Simulation summary

## CsInBiH (space group P3m1), (112̄0) facet, film 7.1 angstroms in thickness
GGA-PBEsol results
computed band gap: 0.89 eV